Mg substitution for Cu at the (101)[010] symmetric tilt GB in CuAl₂ (θ phase), substituting for Cu 1.6 Å from the boundary plane, one solute atom per 0.92 nm² | DFT (r2SCAN) (remark: not checked against measurements; a lower structure of the clean boundary exists) | energy of the segregated solute minus that of the solute on a substitutional site in bulk CuAl₂: -0.36 eV